r2SCAN gives trigonal NaLiRhCl$_{6}$ (space group P$\bar{3}$1c, No. 163) an average volume of sodium atoms by Bader partitioning of 9.3 Å3, an average volume of lithium atoms by Bader partitioning of 3.5 Å3, an average volume of rhodium atoms by Bader partitioning of 12.7 Å3 and an average volume of chlorine atoms by Bader partitioning of 29.4 Å3. r²SCAN+rVV10 shifted to the HSE06 gap predicts that spinel Y$_{2}$CdS$_{4}$ has a direct absorption coefficient at 589 nm of 0.17 per μm and an ideal solar cell efficiency for a 0.5 μm thick absorber with direct absorption only of 12.3 %. r2SCAN predicts that SrPd2B2C (space group I4/mmm) has a λ at the reflectance dip of 610 nm and a dip reflectance of 40 %. HSE06 predicts that cubic LiScNiSi (space group F$\bar{4}$3m, No. 216) has a theoretical energy band gap of 0.9 eV. r2SCAN gives tetragonal Hf$_{4}$IrAg (space group P4/mmm, No. 123) an average volume of hafnium atoms by Bader partitioning of 17.7 Å3, an average volume of iridium atoms by Bader partitioning of 23.8 Å3 and an average volume of silver atoms by Bader partitioning of 23.2 Å3. r2SCAN gives triclinic CuWO$_{4}$ (space group P$\bar{1}$, No. 2) a VB1–VB2 splitting in the spin channel of the VBM of 0.06 eV. r²SCAN+rVV10 predicts that C20H14F2N2 (space group P21/c) has a ΔE$_{f}$ of -0.1 eV atom⁻¹. r2SCAN predicts that tetragonal Ba$_{2}$Au$_{4}$In$_{3}$Ga (space group P$\bar{4}$m2, No. 115) has an intraband plasma frequency of 4.40 eV, a square root of the mean-square Fermi velocity of 5.88 ×10⁵ m/s, an electrical resistivity times electron MFP of 15.8 ×10⁻¹⁶ Ω m², a smallest principal plasma frequency of 3.36 eV, a largest intraband plasma frequency of 4.84 eV and a ρλ product along the best axis of 12.6 ×10⁻¹⁶ Ω m². r2SCAN gives Rb3RhF7 (space group Cm) a NN Rh–F separation of 1.90 Å and a NN Rb–F separation of 2.71 Å. HSE06 gives triclinic C$_{6}$H$_{10}$O$_{3}$N$_{2}$·H$_{2}$O (space group P1, No. 1) a theoretical E$_{g}$^dir of 6.21 eV and a theoretical band-gap energy (incl. SOC) of 5.95 eV. r²SCAN shifted to the HSE06 gap predicts that hexagonal AgCrS$_{2}$ (space group P6$_{3}$/mmc, No. 194) has a theoretical E$_{onset}$ − E$_{g}$ of 0.55 eV, a direct-transition absorption onset at α = 10 × 10⁴ cm⁻¹ of 2.76 eV, a direct absorption coefficient at 589 nm of 0.00 per μm and an ideal solar cell efficiency for a 0.5 μm thick absorber with direct absorption only of 8.9 %. r2SCAN gives Sr2Rh4IrSb3 (space group P-4m2) (remark: metallic, and in good metals electrons carry most of the heat) a B/G of 3.04, a longitudinal speed of sound of 4.26 km/s, a speed of sound (transverse waves) of 2.04 km/s, an average sound velocity of 2.29 km/s, a T$_{Debye}$ of 247 K and a glass limit of κ$_{lat}$ of 0.61 W/m-K.